Calculated properties

crystal	space group	theory	result
LuPd2Si2	I4/mmm	r²SCAN	imaginary part of the dielectric constant due to interband transitions at 0.5 eV 34; imaginary part of the dielectric constant due to interband transitions at 0.75 eV 32; imaginary part of the dielectric constant due to interband transitions at 1 eV 31; imaginary part of the dielectric constant due to interband transitions at 1.25 eV 23; imaginary part of the dielectric constant due to interband transitions at 1.5 eV 16; imaginary part of the dielectric constant due to interband transitions at 2 eV 12
Y2Ru5AlSi2	P4/mbm	r²SCAN	imaginary part of the dielectric constant due to interband transitions at 3 eV 16; imaginary part of the dielectric constant due to interband transitions at 5 eV 11
Y3AgAl2	P4/mmm	r²SCAN	imaginary part of the dielectric constant due to interband transitions at 0.5 eV 30; imaginary part of the dielectric constant due to interband transitions at 0.75 eV 24; imaginary part of the dielectric constant due to interband transitions at 1 eV 26; imaginary part of the dielectric constant due to interband transitions at 1.25 eV 27; imaginary part of the dielectric constant due to interband transitions at 1.5 eV 28; imaginary part of the dielectric constant due to interband transitions at 2 eV 25
ScNiPdIn	F-43m	r²SCAN	imaginary part of the dielectric constant due to interband transitions at 0.5 eV 32; imaginary part of the dielectric constant due to interband transitions at 0.75 eV 27; imaginary part of the dielectric constant due to interband transitions at 1 eV 21; imaginary part of the dielectric constant due to interband transitions at 1.25 eV 28; imaginary part of the dielectric constant due to interband transitions at 1.5 eV 13; imaginary part of the dielectric constant due to interband transitions at 2 eV 10